Simulation summary

orthorhombic SrNbO₃(101) | r2SCAN | work function 2.76 eV
Pd₁₃Ge₂(023) (P1̄) | r2SCAN+rVV10 | work function 5.10 eV
Hf5NbN6 (C2/m), (10-1) surface | r2SCAN | work function 2.19 eV
ScGe (scandium monogermanide) (Cmcm), (101) facet | r2SCAN | work function 4.10 eV
Zr₄SiC₂(023) (Cmcm) | r2SCAN | work function 3.52 eV
MoGeSi(001) (P4/nmm) | r2SCAN | work function 4.57 eV
MnAu₈(211) (I4/mmm) | r2SCAN+rVV10 | work function 5.00 eV
Y₂CuSn₆(130) (Cmmm) | r2SCAN | work function 4.38 eV
HoGeSi(151) (Cmcm) | r2SCAN | work function 3.52 eV
Ag3O (P-31m), (2-1-11) surface | r2SCAN | work function 4.96 eV
FeSiB (Cmcm), (131) surface | r2SCAN | work function 4.58 eV
PdCd₆(112) (Cmcm) | r2SCAN | work function 4.03 eV
Ti2ZnAl (P4/mmm), (102) surface | r2SCAN | work function 4.36 eV
Fe₅Sn(0001) (P3̄m1) | r2SCAN+rVV10 | work function 4.63 eV
Hf2Cr2C3 (C2/m), (001) surface | r2SCAN | work function 3.91 eV
Ta₃W₄(112) (I4/mmm) | r2SCAN | work function 4.36 eV